BiIn₃O₆ (R3)
functional: PBE
electron effective mass: 0.83 m_0

Al2AsSb (P3m1), on the lattice of Ga2AsSb
functional: SevenNet-0 (machine-learned potential)
minimum optical phonon frequency ω_min at the Γ point (imaginary modes negative): 66.29 cm^-1

In2GaAs3 (P3m1), P3m1 order with 33% unlike pairs
functional: PBE0
theoretical lowest direct bandgap: 0.373 eV

Pb₂Pt (P-3m1)
functional: PBE+D3(BJ)
volume: 25.8 Å3/atom

MgCrF4 (Cmmm)
functional: PBE
near-EF spin polarization: 100 %

GaN (P63/mmc)
functional: PET-OMAD-S (machine-learned potential)
incompressibility: 215 GPa
lab value: GaN (hexagonal, P63mc): bulk modulus = 188 GPa

ordered Ge₀.₉Si₀.₁ (R3m)
functional: PET-OMAD-S (machine-learned potential)
incompressibility: 67 GPa

BiSb₂ScTe₆, 2D sheet
functional: HSE06
remark: doubtful
ionisation energy: 5.10 eV